Computed values

Task: estimate the DFT (PBE) result for a two-dimensional crystal of BN (+1.2% uniaxial strain along a shortest lattice vector).
Answer: VBM depth below vacuum 5.84 eV

Task: estimate the DFT (PBE) result for a sheet of Sn2PtS4Se2 (-0.8% biaxial strain in its plane).
Answer: VBM depth below vacuum 6.21 eV

Q: What does HSE06 hybrid DFT give for a two-dimensional crystal of Mo4S6TeSe (remark: doubtful)?
A: The VBM depth below vacuum is 6.37 eV.

Q: What does HSE06 hybrid DFT give for a sheet of GeBiInTe4 (-1.2% uniaxial strain along a shortest lattice vector) (remark: doubtful: the cells may differ in a second way, such as a distortion that only some of them made, so their differences needn't come from the stated change)?
A: The VBM depth below vacuum is 5.50 eV.